{"formula": "gaseous BH2", "xc": "ωB97M-V//PBE0-D3(BJ)", "ground-state spin multiplicity": 2}
{"formula": "gaseous GeCl⁻", "case": "anion of: chlorogermylidyne radical", "xc": "ωB97M-V//ωB97X-D3(BJ)", "ground-state spin multiplicity": 3}
{"formula": "gaseous MnH(CO)2", "case": "name: dicarbonylhydridomanganese", "xc": "ωB97M-V//ωB97X-D3(BJ)", "remark": "a ground state's spin is unsure", "ground-state spin multiplicity": 5}
{"formula": "gaseous NiHF", "xc": "ωB97M-V//PBE0-D3(BJ)", "ground-state spin multiplicity": 3}
{"formula": "gaseous Ru(allyl)Br(CO)2⁺", "case": "cation of: (allyl)bromodicarbonylruthenium", "xc": "ωB97M-V//ωB97X-D3(BJ)", "ground-state spin multiplicity": 2}
{"formula": "gaseous Ir(hfac)(C2H4)⁻", "case": "anion of: (ethylene)(hexafluoroacetylacetonato)iridium", "xc": "ωB97M-V//ωB97X-D3(BJ)", "ground-state spin multiplicity": 2}
{"formula": "gaseous Lu(OH)", "case": "name: hydroxolutetium", "xc": "ωB97M-V//ωB97X-D3(BJ)", "ground-state spin multiplicity": 1}
{"formula": "gaseous TaCl(OMe)⁺", "case": "cation of: chloro(methoxo)tantalum", "xc": "ωB97M-V//ωB97X-D3(BJ)", "ground-state spin multiplicity": 3}
{"formula": "gaseous AlMe(nBu)⁻", "case": "anion of: butyl(methyl)aluminium", "xc": "ωB97M-V//ωB97X-D3(BJ)", "ground-state spin multiplicity": 1}
{"formula": "gaseous SnMe2", "xc": "ωB97M-V//PBE0-D3(BJ)", "ground-state spin multiplicity": 1}
{"formula": "gaseous CH2Br⁻", "case": "anion of: bromomethyl radical", "xc": "ωB97M-V//ωB97X-D3(BJ)", "ground-state spin multiplicity": 1}
{"formula": "gaseous IrHCl⁻", "case": "anion of: chlorohydridoiridium", "xc": "ωB97M-V//ωB97X-D3(BJ)", "ground-state spin multiplicity": 3}